Simulation summary

When Cu6TaO8 (101) (I422, tetragonal) is calculated with DFT (r2SCAN), the surface energy per unit area is 0.58 J/m². When Pd2AuHg (101) (P4/mmm, tetragonal) is calculated with DFT (r2SCAN), the surface energy per unit area is 1.23 J/m². We ran DFT (r2SCAN) on α-SnS (011) (Pnma, orthorhombic) and found that its surface energy per unit area is 0.26 J/m². We ran DFT (r2SCAN) on CsRb2Bi2Nb3O12 (0001) (R-3m, rhombohedral) (remark: may be polar) and found that its surface energy per unit area is 0.22 J/m². We ran r²SCAN+rVV10 on the (113) surface of AcSi2 (P42/mmc) and found that its surface energy per unit area is 0.92 J/m². When the (1-11) surface of PdAl3F12 (P-1) is calculated with DFT (r2SCAN), the surface energy per unit area is 0.78 J/m². When K2Na13 (301) (P4_2/mnm, tetragonal) is calculated with DFT (r2SCAN), the surface energy per unit area is 0.20 J/m². In experiments on MgAl2O4 (spinel, Fd-3m), the mean surface energy is 1.8 J/m² (surface enthalpy, average over faces, derived indirectly, oxide melt solution calorimetry). When the (110) surface of MgAl2O4 (I41/amd) is calculated with DFT (r2SCAN) (remark: may be polar), the surface energy per unit area is 1.40 J/m². We ran DFT (r2SCAN) on the (01-11) surface of Li4CaSi2S2 (P-3m1) and found that its surface energy per unit area is 0.63 J/m². When Pb6Y2HfSn2Te13 (10-1) (P-1, triclinic) is calculated with r²SCAN+rVV10, the surface energy per unit area is 0.39 J/m². When the (110) surface of MnIn23As8Se23Br (Cm) is calculated with r²SCAN+rVV10 (remark: may be polar), the surface energy per unit area is 0.62 J/m². When HfZr4Ti2TcSe16 (001) (C2/m, monoclinic) is calculated with r²SCAN+rVV10, the surface energy per unit area is 0.17 J/m².